{"formula": "Pb6S5Te", "sg": "P-3m1", "xc": "r2SCAN", "calculated max. energy gap near E_F [eV]": 0.730, "calculated gap between the highest occupied and lowest unoccupied levels [eV]": 0.730}
{"formula": "K2Te5", "sg": "C2/m", "case": "neutral Te vacancy (4-fold site), 28-atom cell", "xc": "HSE06", "calculated max. energy gap near E_F [eV]": 0.717, "calculated gap between the highest occupied and lowest unoccupied levels [eV]": 0.000}
{"formula": "PbPdF₆", "sg": "R3̄", "case": "Br_{F} defect, 1 in 24", "xc": "HSE06", "calculated max. energy gap near E_F [eV]": 2.891, "calculated gap between the highest occupied and lowest unoccupied levels [eV]": 2.891}
{"formula": "Cu₂CaO₄", "sg": "I4₁/a", "xc": "TASK", "calculated max. energy gap near E_F [eV]": 0.939, "calculated gap between the highest occupied and lowest unoccupied levels [eV]": 0.939}